DFT results

compound; system; theory; remark; result
Si2 surface species on a TaSi2(10-12) slab with silicon termination; -; rev-vdW-DF2; "this method missed its lab check; the surface itself rearranges"; formation energy ΔEf with respect to gaseous SiH4 and H2 -1.00 eV
N on O's site in amorphous In-Zn oxide (In:Zn = 1:5); at an O site originally bonded to Zn at 1.95 Å, Zn at 1.96 Å, Zn at 1.96 Å, Zn at 2.01 Å, Fermi level at the conduction band minimum, against ½N2 and ½O2; HSE; "a learned potential made the glass; not checked against measurements, and a related check on crystals missed; one site in one model"; "energy required to form the defect in charge state +1 5.25 eV; energy required to form the defect in charge state -1 4.03 eV"
Ru(10-15) with adsorbed CH3C(C)CHC(CH)CH3; -; rev-vdW-DF2; this method missed its lab check; formation energy ΔEf with respect to gaseous CH4 and H2 4.30 eV
CHOH adsorbed on Co/Si-terminated CoSi2(110); -; RPBE//rev-vdW-DF2; the same calculation in rev-vdW-DF2 missed its lab check; formation energy taking CH4(g), H2O(g) and H2(g) as reference states 1.93 eV
N(CH3)2 adsorbed on Ir(111); -; RPBE//rev-vdW-DF2; the same calculation in rev-vdW-DF2 missed its lab check; formation energy taking CH4(g), NH3(g) and H2(g) as reference states 2.56 eV
CH3CH2CH2* on the Mo/N-terminated β-Mo2N(001) surface; -; rev-vdW-DF2; this method missed its lab check; formation energy ΔEf with respect to gaseous CH4 and H2 1.29 eV
Mo(110) with adsorbed Mo(C2H4)I3; -; RPBE//rev-vdW-DF2; "the same calculation in rev-vdW-DF2 missed its lab check; some starts fell apart, so it may be short-lived"; formation energy (reference phases: Mo(s), CH4(g), HI(g), H2(g)) -2.78 eV
interstitial O in non-crystalline InGaZnO4; at a site where it rests at charge 0 as a peroxide ion, with O bonded to Ga at 1.98 Å, Zn at 2.23 Å, In at 2.25 Å, and O bonded to Ga at 1.97 Å, Zn at 2.43 Å, Fermi level at the conduction band minimum, against ½O2; HISS; "a learned potential made the glass; not checked against measurements, and a related check on crystals missed; one site in one model"; "energy required to form the defect in charge state 0 1.12 eV; energy required to form the defect in charge state -2 -2.47 eV"